Simulation summary

crystal, space group, system, theory, remark, result
Ga8P5As3, P3m1, "neutral P-on-Ga antisite (site 3 of 8), 48-atom cell", HSE06, -, calculated occupied-unoccupied gap 0.559 eV
orthorhombic CaAgBi, "Cmc21, No. 36", "magnesium on the silver site (Mg(Ag)), on 1 of 8 sublattice sites", r2SCAN, -, calculated occupied-unoccupied gap 0.000 eV
monoclinic In4AlPSb4, "Cm, No. 8", "tin on the indium site (Sn(In)) (site 2 of 4), on 1 of 12 sublattice sites", PBEsol, -, calculated occupied-unoccupied gap 0.000 eV
cubic Si (elemental silicon), "Ia-3, No. 206", "cobalt at a substitutional site (Co(Si)), on 1 of 64 sublattice sites", GAM, -, calculated occupied-unoccupied gap 0.000 eV
rhombohedral ordered Ba2Si0.5Ge0.5, "R-3m, No. 166", -, OFR2, -, calculated occupied-unoccupied gap 0.074 eV
In3Al5PAs7, Cm, "neutral P interstitial, 48-atom cell", vdW-DF2, -, calculated occupied-unoccupied gap 0.000 eV
monoclinic Cu3Ga3Se2Te4, "C2, No. 5", "lead on the copper site (Pb(Cu)) (site 1 of 3), on 1 of 6 sublattice sites", LDA, -, calculated occupied-unoccupied gap 0.000 eV
β-bismuth orthotantalate, -, "molybdenum on the bismuth site (Mo(Bi)) (site 2 of 2), on 1 of 4 sublattice sites", HSE06, -, calculated occupied-unoccupied gap 2.218 eV; net spin magnetic moment per cell 3 μB
wurtzite zinc monoselenide, "P63mc, No. 186", "platinum on the zinc site (Pt(Zn)), on 1 of 18 sublattice sites", RS-DDH, -, calculated occupied-unoccupied gap 1.151 eV; net spin magnetic moment per cell 2 μB; highest spin moment of any atom 0.911 μB
epsilon-cobalt monosilicide, -, "tungsten on the cobalt site (W(Co)), on 1 of 16 sublattice sites", HSE06, -, calculated occupied-unoccupied gap 0.000 eV
In6AlSb7, I-4m2, "neutral Sb vacancy (site 1 of 4), 28-atom cell", HSE06, -, calculated occupied-unoccupied gap 0.000 eV
orthorhombic InGaAsSb, "I212121, No. 24", "neutral antisite arsenic on the indium sublattice (As(In)), supercell size: 32 atoms", HSE06, -, calculated occupied-unoccupied gap 0.000 eV
TaNb2AsP2, Imm2, -, OFR2, -, calculated occupied-unoccupied gap 0.000 eV
rhombohedral MgCd5Te6, "R3, No. 146", "neutral native tellurium interstitial (Te(i)), supercell size: 24 atoms", PBEsol, -, calculated occupied-unoccupied gap 0.171 eV
tetragonal In5Al2PAs6, "I-4m2, No. 119", "neutral native indium interstitial (In(i)), supercell size: 28 atoms", r2SCAN, -, calculated occupied-unoccupied gap 0.000 eV
monoclinic Cd3Zn2S3Te2, "Cm, No. 8", "gallium on the cadmium site (Ga(Cd)) (site 3 of 3), on 1 of 9 sublattice sites", HSE06, -, calculated occupied-unoccupied gap 0.000 eV
pyrochlore calcium pyrotantalate, -, "iron on the tantalum site (Fe(Ta)), on 1 of 8 sublattice sites", HSE06, -, calculated occupied-unoccupied gap 0.527 eV; net spin magnetic moment per cell 3 μB; highest spin moment of any atom 2.805 μB
La3InO6, Cmc21, "As substituting for O (site 4 of 4), 1 in 24", PBEsol, -, calculated occupied-unoccupied gap 0.508 eV
triclinic Ga6Al2N3As5, "P1, No. 1", "carbon on the nitrogen site (C(N)) (site 2 of 3), on 1 of 6 sublattice sites", BLYP+D3, -, calculated occupied-unoccupied gap 0.000 eV
trigonal OsCd2C6N6, "P-31m, No. 162", "sulfur on the nitrogen site (S(N)), on 1 of 18 sublattice sites", DD-r2SCANH, -, calculated occupied-unoccupied gap 2.646 eV; net spin magnetic moment per cell 1 μB; highest spin moment of any atom 0.384 μB
monoclinic In5GaPSb5, "Cm, No. 8", "neutral indium vacancy defect (Vac(In)) (site 5 of 5), supercell size: 36 atoms", HSE06, -, calculated occupied-unoccupied gap 0.000 eV
trigonal Ga3NPAs, "P3m1, No. 156", "neutral gallium vacancy defect (Vac(Ga)) (site 4 of 6), supercell size: 36 atoms", optPBE-vdW, -, calculated occupied-unoccupied gap 0.000 eV
SnSb2Te4, R-3m, "Pt substituting for Sb, 12.5% Pt", HSE06, -, calculated occupied-unoccupied gap 0.000 eV
trigonal In5GaP4Sb2, "P3m1, No. 156", "neutral indium vacancy defect (Vac(In)) (site 3 of 5), supercell size: 36 atoms", HSEsol, doubtful, calculated occupied-unoccupied gap 0.000 eV; net spin magnetic moment per cell 0.496 μB; highest spin moment of any atom 0.035 μB